formula  symmetry  functional  remark  calculated density [g cm⁻³]  experiment
Ba$_2$CuIn$_4$Ga$_3$  P$\bar{4}$m2  r²SCAN  -  6.53  -
Ba$_6$Mo$_3$O$_{14}$  P3  r²SCAN+U  -  5.28  -
LaCo$_3$Ga$_2$  P6/mmm  r²SCAN  -  8.11  -
PbTe  I4/mmm  r²SCAN+rVV10  elastically unstable  7.64  PbTe (altaite, Fm-3m): density = 8.16 g/cm³ (293 K)
La$_2$PtZn$_7$  P$\bar{4}$m2  r²SCAN  -  8.00  -
La$_2$Ni$_3$ZnSb$_4$  P$\bar{4}$m2  r²SCAN  -  7.97  -
SrLa$_3$Mn$_4$O$_{12}$  Im$\bar{3}$m  r²SCAN+U  -  6.49  -
Zr$_7$Co$_2$Se$_2$  Imm2  r²SCAN  -  7.05  -
C$_{12}$H$_8$CuN$_{10}$  P2$_1$/c  r²SCAN+rVV10  -  1.74  -
MgTiRhPd  F-43m  r²SCAN  elastically unstable  7.77  -
U$_3$TiSb$_5$  P6$_3$/mcm  r²SCAN+rVV10  -  10  -
Bi2WO6  P42/mnm  r²SCAN  -  8.83  Bi2WO6 (Pca21): density = 9.5 g/cm³
Y$_3$VO$_7$  C222$_1$  r²SCAN  -  5.12  -
Zn$_5$Ga$_3$  Cmmm  r²SCAN  elastically unstable  7.22  -
Sr$_2$La$_3$CoFe$_4$O$_{15}$  R3m  r²SCAN+U  -  6.41  -
Nb$_2$CSb$_2$  R$\bar{3}$m  r²SCAN+rVV10  elastically unstable  7.40  -
SrPd2Sn2  P4/nmm  r²SCAN  -  7.68  -
ordered Au$_3$Ga$_{0.5}$Al$_{0.5}$  I4/mmm  r²SCAN  -  15.4  -
Sr$_2$ScSbO$_6$  C2/m  r²SCAN  -  5.58  Sr2ScSbO6 (tetragonal): density = 5.49 g/cm³
BaCaMgTe$_3$  Cmcm  r²SCAN+rVV10  elastically unstable  4.74  -
HgCoF$_2$  R$\bar{3}$m  r²SCAN+U+rVV10  elastically unstable  7.08  -
Cu2SiO3  Imm2  r²SCAN  -  5.08  -
BaSr$_2$O  Fd$\bar{3}$m  r²SCAN+rVV10  -  3.18  -
TiNb$_2$O$_7$  Cm  r²SCAN  -  4.29  TiNb2O7 (monoclinic, C2/m): density = 4.34 g/cm³
K$_3$LuSi$_2$O$_7$  P6$_3$/mmc  r²SCAN  -  3.86  -
Ba$_2$RhAs  Amm2  r²SCAN+rVV10  -  6.30  -
ZrNbAl  I4/mmm  r²SCAN  elastically unstable  6.01  -
TaFeIrZn  F$\bar{4}$3m  r²SCAN  -  14.4  -
La$_2$MgIr$_3$Al$_4$  P$\bar{4}$m2  r²SCAN  elastically unstable  8.32  -
ScNbSi  I4/mmm  r²SCAN  elastically unstable  4.97  -
GaSbS  Cmc2$_1$  r²SCAN+rVV10  elastically unstable  4.87  -
V2GaN  P63/mmc  r²SCAN  -  6.61  -